Computed values

compound; case; theory; remark; reaction energy from the separated reactants to the adsorbed products, with the surface annealed [eV]
clean amorphous HfO2; reaction HfCp(NMe2)3 → Hf(C5H5)(NMe2)2* + NMe2* (HfCp(NMe2)3 = (cyclopentadienyl)tris(dimethylamido)hafnium), slab cell with a surface area of 1.19 nm²; HSE06-D3(BJ)//r²SCAN+rVV10; "not checked against measurements; one patch of a glass that a learned potential made"; -4.39